First-principles data

| compound | symmetry | case | theory | remark | mean density of states in a window of roughly ±0.4 eV centred on EF [states/eV per atom] |
|---|---|---|---|---|---|
| zirconium tantalum silicide (ZrTaSi4) | No. 22 | - | DFT (PBEsol) | - | 0.241 |
| MnSnO3 | R3c | - | DFT (PBEsol) | doubtful | 0.095 |
| Zr2NbSiN2 | Cm | - | DFT-LDA | - | 0.439 |
| Rh2LiAuPb8 | P422 | - | PBE+rVV10L | - | 0.501 |
| KBi2 intermetallic | No. 227 | - | r2SCAN meta-GGA | doubtful: the k-mesh, or the interpolation on it, may be too coarse | 0.280 |
| titanium osmium phosphide (TiOsP) | No. 157 | neutral P vacancy (VP) (next to 6 Os and 3 Ti), calculated in a cell of 27 atoms | DFT (PBEsol) | - | 0.529 |
| ordered W0.5Mo0.5Si2 | No. 67 | - | DFT (PBE) | - | 0.119 |
| indium(II) telluride | No. 225 | Cl-on-Te substitution (ClTe), 1 out of 16 | RPBE | - | 0.464 |
| bismuth selenide (Bi2Se) | No. 141 | Te-on-Se substitution (TeSe), 1 out of 8 | r2SCAN meta-GGA | - | 0.282 |
| vanadium boride (V2B3) | No. 63 | C-on-B substitution (C(B)) (site 3 of 3), 8.33% C substitution | DFT (PBEsol) | - | 0.432 |
| titanium niobium nitride (Ti6NbN7) | No. 166 | - | vdW-DF-cx | - | 0.427 |
| Hf2P3I3 | No. 6 | Se-on-I substitution (SeI) (next to 4 Hf), 16.7% Se substitution | r2SCAN+rVV10 | - | 0.217 |
| PtAgCuZn | Pmm2 | - | DFT (PBEsol) | - | 0.316 |
| tantalum tungsten carbide (Ta2WC3) | No. 11 | neutral W-on-Ta antisite defect (WTa) (site 2 of 2), calculated in a cell of 24 atoms | DFT (PBEsol) | - | 0.396 |
| Ti2Na2Sb2O | No. 139 | neutral Na vacancy (VNa), calculated in a cell of 35 atoms | DFT (PBE) | doubtful: the average over energy may be far from the value at the Fermi level itself, and can even change the other way | 0.484 |
| TiNb | Pm-3m | - | r2SCAN meta-GGA | - | 1.770 |